DFT results

- IrRh5Al8 (P2/m), -0.75% biaxial strain in the (001) plane: DFT-r2SCAN volume 14.5 Å3/atom
- F₆ITl (R3̄m, No. 166), keeping the CsIF₆ lattice: DFT-r2SCAN electron effective mass m* 1.27 m₀
- intermetallic V₂Pd₃Pt₃ (Fmmm, No. 69): DFT-r2SCAN (remark: doubtful) density of states within about 0.2 eV of the Fermi energy 0.900 states/eV per atom
- SrPbGe2O6 (Fm-3m), +1.5% uniaxial strain along [111], other dimensions held: rVV10 strain energy 2.508 meV per atom, uniaxial normal stress (compression negative) 4.731 GPa
- FHMg (Ima2, No. 46): HSE06+BSE lowest direct exciton binding energy 1.031 eV, energy of the first bright exciton 5.207 eV, refractive index at λ = 589 nm from the Bethe–Salpeter equation 1.742
- lead cadmium tin selenide (Pb₂CdSnSe₄) (P3m1, No. 156): DFT-PBEsol hole effective mass (harmonic mean over directions) 0.504 m₀
- C₂N₄Ti₃Zr₃ (Pmm2, No. 25), uniaxially strained by +1.2% along [010]: DFT-r2SCAN density of states within about 0.4 eV of the Fermi energy 0.334 states/eV per atom, strain energy 2.350 meV per atom, uniaxial normal stress (compression negative) 5.487 GPa
- CSi₇ (P4̄m2, No. 115): PET-OMAD-S (machine-learned potential) polycrystalline shear modulus in the Voigt-Reuss-Hill approximation 59.05 GPa, polycrystalline Young's modulus (Hill) 149.2 GPa, single-crystal elastic constant C11 188.9 GPa, single-crystal elastic constant C12 51.46 GPa, single-crystal elastic constant C13 72.62 GPa, single-crystal elastic constant C33 174.8 GPa
- ZrIrAs (P4/nmm): OFR2 density of states within about 0.2 eV of the Fermi energy 0.643 states/eV per atom
- BrCINPPb₂ (Pm, No. 6): DFT-PBEsol ΔEf -0.24 eV atom⁻¹
- C12H18Cd2Cl4N6Se2 (P-1): OFR2 computed direct band gap 2.745 eV
- YRh2B2C (I4/mmm), at 20 GPa: PET-OMat-S (machine-learned potential) lowest zone-center optical phonon frequency (negative if imaginary) 106.1 cm⁻¹
- molybdenum chromium nitride (Mo₂CrN) (P6₃/mmc, No. 194): DFT-r2SCAN ΔEf 0.07 eV atom⁻¹
- intermetallic NbRhCu₄ (F4̄3m, No. 216): DFT-HSE06 computed electronic band gap 0.00 eV
- Ba₂BiMg₂OP (Cm, No. 8): SevenNet-0 (machine-learned potential) (remark: without LO-TO splitting) highest-frequency Γ mode without LO–TO splitting 554 cm⁻¹
- intermetallic ScTaMoIr (F4̄3m, No. 216): r2SCAN+SOC density of states within about 0.2 eV of the Fermi energy 0.909 states/eV per atom
- N₈Pb₃Si₃ (P6̄, No. 174), keeping the Ge₃Si₃N₈ lattice: PET-OMAD-S (machine-learned potential) single-crystal elastic constant C44 3.38 GPa, Poisson's ratio (Voigt–Reuss–Hill average) 0.431
- BaO₈Se₂Tl₂ (R3̄m, No. 166): DFT-PBEsol single-crystal elastic constant C33 53.84 GPa, single-crystal elastic constant C44 12.26 GPa, Poisson's ratio (Voigt–Reuss–Hill average) 0.400, aggregate compressional wave velocity VP 2.732 km s⁻¹, transverse sound velocity vt of the polycrystalline aggregate 1.115 km s⁻¹, θD^el 146.9 K
- intermetallic TaFeIrNi (Pmmm, No. 47): PET-OMat-S (machine-learned potential) ΔEf -0.40 eV atom⁻¹
- nickel tin antimonide (Ni₂SnSb) (P6̄m2, No. 187), biaxially strained by +2.25% in the (112̄0) plane, cell otherwise fixed: DFT (LDA) density of states within about 0.2 eV of the Fermi energy 0.548 states/eV per atom, mean Fermi speed 5.968 10⁵ m/s
- intermetallic CoPt₂Cu₂Al (Fmm2, No. 42), P = 12 GPa: PBEsol+DMFT maximum dynamically screened moment of a d shell in the paramagnetic state 0.673 Bohr magnetons, largest equal-time local magnetic moment of any d shell 1.525 Bohr magnetons, m*/m_band 1.597
- BaSrGa2F10 (Imm2): DFT-HSE06 computed electronic band gap 7.53 eV
- intermetallic Rh₅CuAl₆ (Cmmm, No. 65): DFT-r2SCAN volume 13.2 Å3/atom
- intermetallic Co₂Sn₃ (P4̄c2, No. 116), (001) in-plane biaxial strain of +2%: MACE-MPA-0 (machine-learned potential) volume 18.4 Å3/atom
- Y2Ru3Cu (R-3m): PET-OMat-S (machine-learned potential) ΔEf -0.27 eV atom⁻¹
- sodium chromium selenide (NaCrSe₂) (P3̄m1, No. 164): DFT (LDA) ΔEf -0.77 eV atom⁻¹
- wolframite-type manganese molybdate: DFT-HSE06 (remark: not the ground state) threshold energy for strong absorption (10 per micrometer) 2.237 eV, R(589 nm) 29.89 %, refractive index n (λ = 589 nm) 3.401, imaginary part of the refractive index at 589 nm 0.184, refractive index n (λ = 193 nm) 2.123, imaginary part of the refractive index at 193 nm 1.431 [experiment: MnMoO4 (C2/m): refractive index 2.11 (mean index, strongly birefringent)]
- yttrium bismuth oxide (YBiO₄) (I4₁/amd, No. 141), biaxially strained by -2.4% in the (001) plane, cell otherwise fixed: DFT-r2SCAN hole effective mass (harmonic mean over directions) 0.777 m₀, strain energy 15.86 meV per atom, average in-plane stress (σxx + σyy)/2 (tensile > 0) -6.767 GPa
- SbP (C2/m), at 1 GPa: DFT-r2SCAN maximum distance from P to its first-shell neighbors 2.198 angstrom, change in cell volume -3.162 %
- BaSeSr₃Te₃ (Amm2, No. 38), (010) in-plane biaxial strain of +1%: GLLB-SC hole effective mass (harmonic mean over directions) 0.481 m₀
- Cd₄Ge₃La₄Si (C2, No. 5): PET-MAD-S 1.6 (machine-learned potential) polycrystalline shear modulus in the Voigt-Reuss-Hill approximation 29.31 GPa, polycrystalline Young's modulus (Hill) 76.51 GPa, Poisson's ratio (Voigt–Reuss–Hill average) 0.305, aggregate compressional wave velocity VP 3.934 km s⁻¹, transverse sound velocity vt of the polycrystalline aggregate 2.083 km s⁻¹, θD^el 235.1 K
- rubidium lithium bismuth chloride (RbLi₂BiCl₆) (R3̄, No. 148): DFT-PBEsol B0 15 GPa